Calculated properties

1. Si0.75Cr0.25Se2 (P21/c), random alloy: r²SCAN+rVV10 ΔE_mix 10.0 meV per atom, ΔH_mix/[x(1 − x)] 0.160 eV per shared site, spin magnetisation per atom 0.17 μB per atom, density 3.96 g/cc, deviation from Vegard's law, (V − V_Vegard)/V_Vegard -0.2 %
2. Ba4Nb0.75Ta1.25O9 (P6_3/m, hexagonal), random solid solution: DFT (r2SCAN) ΔE_mix -0.2 meV per atom, ΔH_mix/[x(1 − x)] -0.007 eV per shared site, density 6.18 g/cc, deviation from Vegard's law, (V − V_Vegard)/V_Vegard 0.0 %
3. Cu1−xRhx (x = 0.254) (Fm-3m, cubic), random solid solution: DFT (r2SCAN) ΔE_mix 27.7 meV per atom, ΔH_mix/[x(1 − x)] 0.146 eV per shared site, density 10.05 g/cc, deviation from Vegard's law, (V − V_Vegard)/V_Vegard 1.3 %
4. Mo2.5V2.5Si3 (I4/mcm, tetragonal), random solid solution: DFT (r2SCAN) ΔE_mix -20.9 meV per atom, ΔH_mix/[x(1 − x)] -0.134 eV per shared site, density 6.92 g/cc, deviation from Vegard's law, (V − V_Vegard)/V_Vegard 0.2 %
5. (GdxDy1−x)2O3 (x = 0.25) (Ia-3, cubic), random solid solution: DFT (r2SCAN) ΔE_mix 1.6 meV per atom, ΔH_mix/[x(1 − x)] 0.022 eV per shared site, total spin magnetisation (Dy-4f moments not included) 0.00 μB per atom, density 8.15 g/cc, deviation from Vegard's law, (V − V_Vegard)/V_Vegard 0.0 %
6. GaSb0.978N0.022 (F-43m), random alloy: r²SCAN+rVV10 ΔE_mix 26.2 meV per atom, ΔH_mix/[x(1 − x)] 2.409 eV per shared site, density 5.63 g/cc, deviation from Vegard's law, (V − V_Vegard)/V_Vegard 0.0 %
7. Bi2Fe2.5Al1.5O9 (Pbam, orthorhombic), random solid solution: r²SCAN+U ΔE_mix 11.5 meV per atom, ΔH_mix/[x(1 − x)] 0.184 eV per shared site, spin magnetisation per atom 0.00 μB per atom, density 6.33 g/cc, deviation from Vegard's law, (V − V_Vegard)/V_Vegard -0.2 %
8. CaSnxZr1−xO3 (x = 0.75) (Pnma, orthorhombic), random solid solution: DFT (r2SCAN) ΔE_mix -2.5 meV per atom, ΔH_mix/[x(1 − x)] -0.068 eV per shared site, density 5.31 g/cc, deviation from Vegard's law, (V − V_Vegard)/V_Vegard 0.1 %